When a Zn atom (bonded to 2 O at 2.07 to 2.19 Å and 1 Hf at 3.23 Å; 1.7 Å from the defect's centre; 1.9 Å into the amorphous HfO2 from the interface) at an O vacancy (charge 0; 3.1 Å into the amorphous HfO2 from the interface) in a stack of bilayer of a-HfO2 on top of a-InGaZn4O7 is calculated with PBEsol ΔSCF on HSE06 geometries (remark: atoms' shifts narrowly missed their lab check; one small model of the interface; includes a wider rearrangement of the stack; includes this model's interface dipole), the core-level Zn 2p binding-energy shift (relative to the mean line inside the amorphous InGaZn4O7 without the defect) is -0.58 eV, the initial-state part of the Zn 2p shift (relative to the mean line inside the amorphous InGaZn4O7 without the defect) is 0.06 eV and the final-state (screening) part of the Zn 2p shift (relative to the mean line inside the amorphous InGaZn4O7 without the defect) is -0.64 eV.